Computed values

the H2* → 2H* step on Rh(111) precovered with N,N'-dimethylacetamidinate (Me-amd) at 2.5 per nm² (1.57 nm² cell, Me-amd: N,N'-dimethylacetamidinate) was studied in optB88-vdW//rev-vdW-DF2 (remark: the same calculation in rev-vdW-DF2 missed its lab check on clean surfaces' barriers; the clean surface's cell may differ in width), where its transition-state energy relative to that on the clean surface, both referenced to the gas phase equals 0.09 eV. the reaction Ru(C2H5)Cp(CO)2* → RuCp(CO)2* + C2H5* on Ru(10-15) precovered with 11.8 H per nm² (lateral cell area: 1.69 nm²) was studied in optB88-vdW//rev-vdW-DF2 (remark: the same calculation in rev-vdW-DF2 missed its lab check on clean surfaces' barriers; it binds differently on the clean surface), where its transition-state energy relative to that on the clean surface, both referenced to the gas phase equals 0.92 eV. Within optB88-vdW//rev-vdW-DF2, the reaction CH3OH* → CH2OH* + H* on Ir(211) precovered with 1.6 (Cp) per nm² (1.82 nm² cell) (remark: the same calculation in rev-vdW-DF2 missed its lab check on clean surfaces' barriers; the clean surface's cell may differ in width) is found to have a transition-state energy relative to that on the clean surface, both referenced to the gas phase of 0.11 eV. the reaction Mo((CH3)3CN)2(N(CH3)2)2* → Mo((CH3)3CN)2(CH3NCH2)(N(CH3)2)* + H* on Mo(321) precovered with 5.4 CO per nm² (1.67 nm² cell) was studied in RPBE//rev-vdW-DF2 (remark: the barrier may be far too high, as the path may not begin at the reactant's lowest pose; the clean surface's value is doubtful), where its transition-state energy relative to that on the clean surface, both referenced to the gas phase equals 2.56 eV.